formula  symmetry  system  functional  result  expt.
Cu3Mo2Cl9  Cm, #8  -  DFT-r2SCAN  mass per unit volume 3.78 g/cm³; energy above the convex hull of competing phases 40 meV per atom; cohesive energy (E_coh) 3.39 eV atom⁻¹  -
CuMnO2  C2/c  -  r2SCAN+U  mass per unit volume 5.48 g/cm³  CuMnO2 (crednerite, C2/m): density 5.3 g/cm³
CaCo2B2  Cccm  -  DFT-r2SCAN  mass per unit volume 4.93 g/cm³; energy above the convex hull of competing phases 34 meV per atom; cohesive energy (E_coh) 5.10 eV atom⁻¹; D(EF) 0.14 per eV per atom  -
TbIn4Te5  P3m1, #156  -  r2SCAN+rVV10  mass per unit volume 6.24 g/cm³; D(EF) 0.656 per eV per atom  -
Tl2AgSbTe4  I-42m, #121  -  r2SCAN+rVV10  mass per unit volume 7.49 g/cm³; energy above the convex hull of competing phases 58 meV per atom; cohesive energy (E_coh) 2.74 eV atom⁻¹  -
Eu2BrClF2  Pmma, #51  -  DFT-r2SCAN  mass per unit volume 6.18 g/cm³; energy above the convex hull of competing phases 8 meV per atom; cohesive energy (E_coh) 4.84 eV atom⁻¹  -
Mo2Te3Se  R3m, #160  -  r2SCAN+rVV10  mass per unit volume 7.36 g/cm³; energy above the convex hull of competing phases 11 meV per atom; cohesive energy (E_coh) 4.11 eV atom⁻¹  -
Pr2Br3Cl3  P-6  -  r2SCAN+rVV10  mass per unit volume 4.70 g/cm³; energy above the convex hull of competing phases 3 meV per atom  -
ScBe4Al  F-43m, #216  -  DFT-r2SCAN  mass per unit volume 2.59 g/cm³; cohesive energy (E_coh) 3.83 eV atom⁻¹; D(EF) 0.32 per eV per atom  -
SrRhAl2  Cmcm, #63  -  DFT-PBE  mass per unit volume 4.58 g/cm³; cohesive energy (E_coh) 4.17 eV atom⁻¹; D(EF) 0.55 per eV per atom  -
Sc6Be5Si7  P-62m, #189  non-spin-polarized  DFT-r2SCAN  mass per unit volume 3.09 g/cm³; cohesive energy (E_coh) 4.85 eV atom⁻¹; D(EF) 0.34 per eV per atom  -
Rb2MnCl6  Fm-3m, #225  -  DFT-r2SCAN  mass per unit volume 3.00 g/cm³; energy above the convex hull of competing phases -80 meV per atom; cohesive energy (E_coh) 3.14 eV atom⁻¹  -
UAlB4  Cmmm, #65  -  DFT-r2SCAN  mass per unit volume 8.37 g/cm³; energy above the convex hull of competing phases 24 meV per atom; cohesive energy (E_coh) 6.08 eV atom⁻¹; D(EF) 0.35 per eV per atom  -
Ta5Nb6Re3Os4  Cmmm  -  DFT-r2SCAN  mass per unit volume 15.63 g/cm³; D(EF) 0.50 per eV per atom  -
CoAlSi  Pnma, #62  -  DFT-r2SCAN  mass per unit volume 4.82 g/cm³; energy above the convex hull of competing phases 38 meV per atom; cohesive energy (E_coh) 4.72 eV atom⁻¹; D(EF) 0.14 per eV per atom  -
LiBiF6 (lithium hexafluorobismuthate)  R-3, #148  -  DFT-PBE  mass per unit volume 4.48 g/cm³; energy above the convex hull of competing phases -97 meV per atom; cohesive energy (E_coh) 3.56 eV atom⁻¹  -